Calculated properties

When Co replacing Sc at the Σ3 (112) symmetric tilt boundary about [1-10] in Cu3Au-type Al3Sc (one segregated atom for every 1.64 nm² of boundary) is calculated with DFT (r2SCAN) (remark: not checked against measurements), the segregation energy from a substitutional site in bulk Al3Sc (negative if bound) (most stable site) is -1.28 eV.
We ran r2SCAN+rVV10 on the etch step H(g) → H (on the site's own Si), with the surface's Si-Si (the named bond) parted (the first reaction of H• near the Si-Si back bond of (*Si)2SiCl2; once the site has reacted with 1 Cl2) on Si(111) with one Cl on each top Si atom (1.15 nm² surface cell) (remark: an adsorbed atom starts beneath the surface; includes the strain of a crowded layer) and found that its Si-H distance at the transition state (a bond that the reaction forms) is 2.71 Å and its lower bound on the transition state's imaginary frequency is 273 cm-1.
When the gas-phase reaction Co(CO)2(NO)(N2) → Co(CO)2(NO) + N2 is calculated with ωB97M(2)//PBE0-D3(BJ) (remark: this method missed its lab check; the functionals disagree widely), the bond dissociation enthalpy at 298 K is 115.6 kJ/mol.
We ran optB88-vdW//rev-vdW-DF2 on the reaction TiCpCl3* + AlH(CH3)2* → TiCpCl2* + AlH(CH3)2Cl* on Al-terminated Al3Ti(110) (remark: this method puts whole depositions too far uphill) and found that its reaction energy (each species adsorbed separately) is -0.87 eV.